Simulation summary

Within HSE06-D3(BJ)//r2SCAN+rVV10, the etch step (*N)3Si(OH) + H2O(g) → (*N)2Si(OH)2 + *NH (H2O breaking the Si-N back bond, with a neighbouring group of the surface as the proton's relay) on a-Si$_{3}$N$_{4}$ with 4.3 NH$_{2}$/nm² and 4.3 NH/nm² (central Si with r(Si–O) = 1.65 Å and r(Si–N) = 1.73, 1.78, 1.79 Å before reaction, scissile bond 1.73 Å, A$_{cell}$ = 1.16 nm²) (remark: its edge-sharing tetrahedra may be unusually reactive; one patch of a glass that a learned potential made; one site of one small amorphous model; the surface is metastable, as it has a lower form) is found to have a calculated band gap of the thin slab with adsorbed products, including surface states of 4.48 eV.